Calculated properties

r²SCAN with semicore states predicts that an O atom (bonded to 2 In and 1 Ga at 1.89 to 2.20 Å) in a-InGaZnO4 at a low density of 5.53 g/cm³ (defect-free, quenched sample 1) (remark: such values missed their lab check; a learned potential made the glass) has a ¹⁷O C_Q of 5.22 MHz. transition-state theory on HSE06-D3(BJ)//r²SCAN+rVV10 with a ωB97M-V cluster correction predicts that the etch step (*O)SiF3 + HF(g) → *OH + SiF4(g) (HF breaking the last Si-O back bond; once the site has reacted with 2 HF) on amorphous SiO2 surface with 1.4 free OH/nm² (at the Si that starts bonded to F at 1.56, F at 1.57, F at 1.58 and O at 1.59 Å, whose 1.59 Å bond breaks, 1.45 nm² cell) (remark: r2SCAN+rVV10 missed its lab check on barriers; one patch of a glass that a learned potential made; one site of one small amorphous model; the surface is metastable, as it has a lower form) has a log10 of the forward rate per vacant site (s⁻¹) from the gas at a reactant partial pressure of 1 Torr and 25 °C of -9.7, a log10 of the forward rate per vacant site (s⁻¹) from the gas at a reactant partial pressure of 1 Torr and 250 °C of -4.5, a log10 of the forward rate per vacant site (s⁻¹) from the gas at a reactant partial pressure of 1 Torr and 600 °C of -1.6, a decadic logarithm of the barrier-crossing rate constant in s⁻¹ from the adsorbed state at 25 °C of -7.0, a decadic logarithm of the barrier-crossing rate constant in s⁻¹ from the adsorbed state at 250 °C of 1.6 and a decadic logarithm of the barrier-crossing rate constant in s⁻¹ from the adsorbed state at 600 °C of 6.2.